Computed values

Calculations on W3Pt [Pm-3m] (on the lattice of Fe3Pt) with r2SCAN meta-GGA yield an average DOS within approximately ±0.2 eV of the Fermi level of 0.546 states/eV per atom and a Fermi-surface average of vF of 8.623 10⁵ m/s.

With WC, we obtain for CaTaO3 [Pm-3m] an average DOS within approximately ±0.2 eV of the Fermi level of 0.239 states/eV per atom.

With DFT (PBEsol), we obtain for IrNi2RuSi4 [Pm] (at 6 GPa) an average DOS within approximately ±0.2 eV of the Fermi level of 0.323 states/eV per atom.

Calculations on CuIn [R-3m] with WC yield an average DOS within approximately ±0.2 eV of the Fermi level of 0.365 states/eV per atom and a Fermi-surface average of vF of 11.88 10⁵ m/s.

With r2SCAN meta-GGA, we obtain for ScTaS2 [P-3m1] an average DOS within approximately ±0.2 eV of the Fermi level of 0.291 states/eV per atom and a Fermi-surface average of vF of 3.225 10⁵ m/s.

Calculations on TaOTe [Pmn21] (on the lattice of TaOSe) with DFT (PBEsol) yield an average DOS within approximately ±0.2 eV of the Fermi level of 0.569 states/eV per atom.

With DFT (PBEsol), we obtain for BaNi2GeAs [C2/m] (-1% uniaxial strain along [010]) an average DOS within approximately ±0.2 eV of the Fermi level of 0.652 states/eV per atom, a total energy per atom referenced to zero strain of 0.748 meV atom⁻¹ and a stress along the uniaxial loading direction (positive for tension) of -1.105 GPa.

Calculations on C40 tantalum disilicide [P6_422] (-2.25% biaxial strain in the (11-20) plane, other dimensions held) with DFT (PBEsol) yield an average DOS within approximately ±0.2 eV of the Fermi level of 0.317 states/eV per atom, a total energy per atom referenced to zero strain of 25.57 meV atom⁻¹ and an avg. in-plane stress (+ = tension) of -13.43 GPa.